Compound	Space group	System	Functional	Remark	Vertical photoionization energy for hole emission from charge state +5 [eV]
HfZrO4	Pc	S on O's site, on the O site with 2 Hf + 2 Zr neighbours at a mean 2.19 Å, net spin 1 μB at charge +5 and 0 μB at charge +4, in a metastable form at charge +4	HISS	it has rearranged away from the named sites; one charge is never the lowest (negative U); an unsure charge correction; a lower structure may be missing; the host also self-traps holes; such values missed their lab check	3.96